Simulation summary

With DFT (LDA), we obtain for a neutral I vacancy (V_{I}) (2-fold site) in AlBrI2 in Cm (supercell size: 36 atoms, reference: pure elements) (remark: doubtful: it includes the strain energy of another functional's geometry) a defect formation energy of 3.97 eV. Calculations on a neutral Se vacancy (V_{Se}) in LaSeSrTe in R3m (supercell size: 28 atoms, reference: pure elements) with hybrid DFT (HSE06) (remark: doubtful: it includes the strain energy of another functional's geometry) yield a defect formation energy of 4.81 eV. With DFT-PBEsol, we obtain for neutral antisite Se on the Cu sublattice (Se_{Cu}) in a sheet of BiCuSeTe (supercell size: 32 atoms, reference: pure elements) a defect formation energy of 1.27 eV. With MACE-MPA-0 (machine-learned potential), we obtain for a neutral O vacancy (next to 1 Li and 1 Ru) in LiBa4Ru3O12 in Im-3m (40-atom cell, from the pure elements) (remark: not the ground state) a defect formation energy of 2.06 eV.